Calculations on manganese orthoborate [Pnnm, No. 58] with r2SCAN+U yield an energy of formation of -2.36 eV per atom.
Calculations on As₃Cd₂PSi₂ [C2, No. 5] with hybrid DFT (HSE06) yield an energy of formation of -0.21 eV per atom.
With DFT (PBEsol), we obtain for Be₂Co₃Lu [P6/mmm, No. 191] an energy of formation of -0.29 eV per atom.
Calculations on Al₃Ba₃N₅ [C2/c, No. 15] with DFT (r2SCAN) yield an energy of formation of -1.20 eV per atom.
With DFT (r2SCAN), we obtain for Ga₂InNi₃ [P6/mmm, No. 191] an energy of formation of -0.34 eV per atom.
Calculations on K3Hg4F12 [Im-3] with r2SCAN+rVV10 yield an energy of formation of -2.02 eV per atom.
With DFT (r2SCAN), we obtain for Ga₉Ru₅Y₂ [I4/mmm, No. 139] an energy of formation of -0.57 eV per atom.
Calculations on olivine-type CaGeMnO₄ with r2SCAN+U yield an energy of formation of -2.46 eV per atom.
Calculations on YNiGe3 [Cmmm] with DFT (r2SCAN) yield an energy of formation of -0.61 eV per atom.
Calculations on Mg₂N₄SrU [I4̄2m, No. 121] with DFT (r2SCAN) yield an energy of formation of -1.02 eV per atom.
With DFT (r2SCAN), we obtain for AgMg2GaTe4 [I-42m] an energy of formation of -0.69 eV per atom.
Calculations on AsAuSr [P6₃/mmc, No. 194] with DFT (r2SCAN) yield an energy of formation of -1.07 eV per atom.